We ran DD-r²SCAN on gallium-site tungsten in InGaZnO4 (P2/m, monoclinic) (cation-ordered structure, total magnetic moment 0 μB for q = +3 and 1 μB for q = +2) (remark: such values missed their lab check) and found that its reorganisation energy λ for q = +3, starting at the q = +2 equilibrium geometry is 1.13 eV, its Huang–Rhys factor on the q = +3 potential energy surface, starting from the q = +2 structure is 28, its effective mode energy in charge state +3, one-dimensional +3/+2 configuration coordinate is 36 meV, its reorganisation energy λ for q = +2, starting at the q = +3 equilibrium geometry is 1.15 eV, its Huang–Rhys factor on the q = +2 potential energy surface, starting from the q = +3 structure is 29 and its effective mode energy in charge state +2, one-dimensional +3/+2 configuration coordinate is 35 meV.